molybdenum niobium nitride (Mo₂NbN₃) (P6̄) (-0.75% uniaxial strain along [0001]) was studied in r2SCAN, where its density of states within about 0.2 eV of the Fermi energy equals 0.759 states/eV per atom, its strain energy equals 0.889 meV per atom and its uniaxial stress (+ tensile, − compressive) equals -3.357 GPa.
CaF2-type Ga₂Pt was studied in LDA, where its density of states within about 0.2 eV of the Fermi energy equals 0.445 states/eV per atom and its ⟨v_F⟩ equals 9.347 10⁵ m/s.
Within PBEsol, B27 TiSi (at 10 GPa) is found to have a density of states within about 0.2 eV of the Fermi energy of 0.286 states/eV per atom.
Within r²SCAN+rVV10, Ni₃CoGe₂Si₂ (Pm) (+0.5% uniaxial strain along [001]) is found to have a density of states within about 0.2 eV of the Fermi energy of 0.284 states/eV per atom.
hafnium niobium oxide (HfNbO₄) (P4̄m2) was studied in WC, where its density of states within about 0.2 eV of the Fermi energy equals 0.642 states/eV per atom.
Ge₂Au₂Te₅ (P3̄m1) was studied in PBEsol (remark: doubtful), where its density of states within about 0.2 eV of the Fermi energy equals 0.394 states/eV per atom.
Within WC+SOC, Sb (Pm3̄m) (at 1 GPa) is found to have a density of states within about 0.2 eV of the Fermi energy of 0.472 states/eV per atom and a ⟨v_F⟩ of 15.62 10⁵ m/s.
HfW4C5 (P-6m2) was studied in PBE, where its density of states within about 0.2 eV of the Fermi energy equals 0.358 states/eV per atom.
Within revTPSS, NiAs-type MoN (P63/mmc) (+4.5% uniaxial strain along [11-20], other dimensions held) is found to have a density of states within about 0.2 eV of the Fermi energy of 0.491 states/eV per atom and a ⟨v_F⟩ of 6.606 10⁵ m/s.
titanium chromium carbide (TiCrC₂) (R3̄m) (+1.6% biaxial strain in the (11-20) plane) was studied in PBEsol, where its density of states within about 0.2 eV of the Fermi energy equals 0.480 states/eV per atom, its ⟨v_F⟩ equals 2.824 10⁵ m/s, its strain energy equals 8.650 meV per atom and its average in-plane stress (tensile positive) equals 9.825 GPa.
GeAs2S2Te2 (I-4m2) was studied in PBE (remark: doubtful), where its density of states within about 0.2 eV of the Fermi energy equals 0.328 states/eV per atom.
Within WC, barium calcium niobium oxide (BaCaNb₂O₆) (P4/mmm) (-1% biaxial strain in the (001) plane) is found to have a density of states within about 0.2 eV of the Fermi energy of 0.242 states/eV per atom.